MgHgZn2Te4 in I-4, B substituting for Zn (site 1 of 2), 1 in 8 by DFT-HSE06 (remark: doubtful) -> substitution energy E$_{sub}$ 3.6 eV
ordered HgS$_{0.75}$Se$_{0.25}$ in Pmn2$_{1}$ by AM05 (remark: doubtful: it includes the strain energy of another functional's geometry) -> formation energy from the elements -0.2 eV per atom
RhPt$_{5}$Pd$_{4}$ intermetallic in P4/mmm, (110)-oriented surface, 3.9 Å thick film by DFT-HSE06 -> vacuum work function 5.5 eV
Ti8C3N2 in C2/m, (110) surface, 10.2 Å film by r2SCAN+D3(BJ)-ATM -> specific surface energy 2.8 J m⁻²
Mn2Ir, (010) film, about 7 Å thick, with Co for the outermost Ir by DFT-HSE06 -> D(E) averaged from about 0.2 eV below to about 0.2 eV above E$_{F}$ 0.308 states/eV per atom, near-E$_{F}$ spin polarization -5.63 %, maximum site-projected spin moment 4.177 μB
Y8P3Se4S in R-3m, neutral Se interstitial, 32-atom cell, from the pure elements by DFT-PBEsol -> E$_{form}$ 2.7 eV
RbLiZnS2 in F222 by DFT-HSE06 -> theoretical band gap 3.7 eV
WPd2Ag in P4/mmm by HISS -> D(E) averaged from about 0.4 eV below to about 0.4 eV above E$_{F}$ 0.395 states/eV per atom, Hill-averaged shear modulus G$_{H}$ 71.39 GPa, Young's modulus (Voigt–Reuss–Hill average) 189.0 GPa, C11 355.8 GPa, C12 80.46 GPa, C13 132.4 GPa